Simulation summary

CaNiSn (P4/nmm) by r²SCAN => E_form -0.49 eV atom⁻¹
Be4SO3 (Amm2), -2% biaxial strain in the (001) plane by r2SCAN+D3(BJ) => wavenumber of the lowest-lying optical phonon at the Brillouin zone centre (negative if imaginary) 141.2 cm⁻¹, relative permittivity ε_r (electronic contribution, averaged over directions) 3.707, zero-frequency electronic refractive index (directional average) 1.925
Hg₂GeSnBi₄ (I4̄) by r²SCAN => mass density 8.057 g/cm³, average nearest-neighbor distance 2.828 angstrom, lattice parameter a 6.710 angstrom, c-axis lattice parameter 13.08 angstrom, mean distance between the tin site and the 4 closest atoms 2.939 angstrom
TaW₄Ti (Cmm2) by GGA-PBEsol => speed of sound (longitudinal, polycrystalline) 4.840 km s⁻¹, speed of sound (shear waves, polycrystal) 2.492 km s⁻¹, Θ_D (elastic) 329.5 K
Sr₂OPo (P4/nmm) by HSE => cell volume per atom 28.2 Å³ per atom
La₂Ag₃NiAl₂ (P3m1) by HSE (remark: doubtful: it includes the strain energy of another functional's geometry) => E_form -0.34 eV atom⁻¹
LiCdSb (P6₃mc) by r²SCAN => cell volume per atom 24.6 Å³ per atom
CrPdFe₄ (F4̄3m) by GGA-PBEsol (remark: doubtful) => elastic stiffness c44 128.1 GPa, max. atomic spin moment m_s 2.277 μB, Poisson's ratio ν_H in the Hill approximation 0.242, speed of sound (longitudinal, polycrystalline) 6.113 km s⁻¹, speed of sound (shear waves, polycrystal) 3.564 km s⁻¹, Θ_D (elastic) 517.5 K
Hg₂Zn₄S₃Se₃ (P3m1) by SOGGA => E_form -0.49 eV atom⁻¹
LaNiO₃ (Imma), shear strain of +2.25% between the [010] and [001] directions by PET-MAD-S 1.6 (machine-learned potential) (remark: without LO-TO splitting) => highest phonon wavenumber at q = 0 (without LO–TO splitting) 597 cm⁻¹
LaLuAg₂Cu₂Zn₆ (Imm2), under biaxial strain of +1.6% in the (010) plane by SOGGA11 => mean density of states in a window of roughly ±0.4 eV centred on E_F 0.494 states/eV per atom
Nb₃Se (Pm3̄n) by HSE => K_0 181 GPa
CsCP (R3m) by PET-OMat-S (machine-learned potential) => E_form 0.46 eV atom⁻¹
KH (potassium hydride) (Pm3̄m), using the RbH cell parameters by r²SCAN (remark: without LO-TO splitting) => highest phonon wavenumber at q = 0 (without LO–TO splitting) 253 cm⁻¹
Hg5Se4Te (R3m), +1.2% uniaxial strain along [0001] by Stillinger-Weber (force field) => energy difference ΔE with respect to the unstrained lattice 0.722 meV atom⁻¹, σ_uniaxial (tensile > 0) 0.665 GPa
TaFeIrZn (F-43m) by MACE-MPA-0 (machine-learned potential) => E_form -0.33 eV atom⁻¹